DFT results

[PBEsol] ordered Ga0.5Al0.5N [Pmc2_1, #26], -3% [010] uniaxial strain, lateral dimensions fixed: static permittivity = 9.1
[LDA] ordered Ba0.5Sr0.5Hf0.5Ti0.5O3 [Pmm2, #25]: static permittivity = 57.4
[PBEsol] CdZn3Te4 [P3m1] (remark: doubtful): static permittivity = 11.4
[PBEsol] InAl3P2As2 [Pmm2], +3% biaxial strain in the (010) plane, other dimensions held (remark: doubtful): static permittivity = 12.9